{"formula": "Föppl-structure Li2O2", "xc": "r²SCAN", "LTC in the direction of easiest heat flow at 300 K from the phonon Boltzmann equation at the r2SCAN level [W m-1 K-1]": 7.28}
{"formula": "monoclinic Fe2Se3O12", "sg": "No. 14", "xc": "r²SCAN+U", "calculated density [g cm⁻³]": 3.90, "energy relative to competing phases [meV atom⁻¹]": -50}
{"formula": "tetragonal BaRb4F5", "sg": "No. 87", "xc": "r²SCAN", "calculated density [g cm⁻³]": 2.98, "energy relative to competing phases [meV atom⁻¹]": 104, "cohesive energy per atom [eV atom⁻¹]": 3.82, "electronic DOS g(E_F) [per eV per atom]": 0.15}
{"formula": "Ir3Te2Se6", "sg": "R-3", "xc": "r²SCAN", "heat of formation [eV atom⁻¹]": -0.30}
{"formula": "AgMg2AlS4", "sg": "I-42m", "xc": "HSE06+D3", "calculated band gap [eV]": 3.69}
{"formula": "B20 RuSi", "xc": "r²SCAN", "volume per atom [Å³ per atom]": 13.1}
{"formula": "orthorhombic Zr2B", "sg": "No. 63", "xc": "r²SCAN", "heat of formation [eV atom⁻¹]": -0.46}
{"formula": "tetragonal Ni4ScP3", "sg": "No. 123", "xc": "r²SCAN", "calculated density [g cm⁻³]": 6.21, "energy relative to competing phases [meV atom⁻¹]": 22, "cohesive energy per atom [eV atom⁻¹]": 4.93, "electronic DOS g(E_F) [per eV per atom]": 0.55}
{"formula": "rhombohedral Y8C3N", "sg": "No. 166", "xc": "optB86b-vdW", "calculated density [g cm⁻³]": 4.80}
{"formula": "orthorhombic Ta2BN", "sg": "No. 63", "xc": "r²SCAN", "modulus of rigidity (G) [GPa]": 197, "E-modulus [GPa]": 491}
{"formula": "cubic TlIrSm4", "sg": "No. 216", "xc": "anisotropic Eliashberg theory in r²SCAN", "superconducting transition temperature from anisotropic Eliashberg theory with the r2SCAN functional [K]": 0.9}
{"formula": "tetragonal AuLaSb2", "sg": "No. 129", "xc": "Meep, on r²SCAN", "ER of the wire-grid polarizer (WGP) at 365 nm [dB]": 28.0, "WGP transmittance at 365 nm [%]": 66}
{"formula": "orthorhombic perovskite ZnGeO3", "xc": "HSE", "volume per atom [Å³ per atom]": 9.2}
{"formula": "monoclinic Pt7Ho3Ge4", "sg": "No. 12", "xc": "r²SCAN", "volume per atom [Å³ per atom]": 17.6}
{"formula": "Sr3UO6", "sg": "P21/c", "xc": "HSE", "κ_ph at 300 K along the most thermally conductive direction, from the BTE at the HSE06 level [W m-1 K-1]": 1.55}
{"formula": "tetragonal Mn2ErGe2", "sg": "No. 139", "xc": "r²SCAN", "volume per atom [Å³ per atom]": 17.7}
{"formula": "monoclinic Pt2AgSe4", "sg": "No. 10", "xc": "r²SCAN+rVV10", "volume per atom [Å³ per atom]": 22.0}
{"formula": "LiCaBi", "sg": "Pnma", "xc": "HSE", "calculated minimum vertical gap between the valence and conduction bands [eV]": 1.09}
{"formula": "(01-12)-oriented rhombohedral MoYF6 surface", "sg": "No. 148", "xc": "r²SCAN", "E_surf [J/m2]": 0.68}
{"formula": "orthorhombic SnInSc", "sg": "No. 63", "xc": "r²SCAN+rVV10", "incompressibility [GPa]": 71}
{"formula": "orthorhombic In4Rh2Zr5", "sg": "No. 55", "xc": "r²SCAN", "modulus of rigidity (G) [GPa]": 60, "E-modulus [GPa]": 153}
{"formula": "cubic CdZr3O", "sg": "No. 221", "xc": "r²SCAN", "volume per atom [Å³ per atom]": 18.0}
{"formula": "orthorhombic RhMn2", "sg": "No. 63", "xc": "r²SCAN", "modulus of rigidity (G) [GPa]": 80, "E-modulus [GPa]": 200}
{"formula": "orthorhombic AlPd4Ni", "sg": "No. 65", "xc": "r²SCAN", "incompressibility [GPa]": 178}